1. wurtzite AlAs (space group P63mc), neutral missing aluminum atom, Al-rich case, periodic cell with 72 atoms: PBE (remark: doubtful: it includes the strain energy of another functional's geometry) defect formation energy 3.67 eV
2. rutile VO2, (100)-oriented surface, 11.3 Å thin film: LDA surface energy per unit area 0.99 J/m²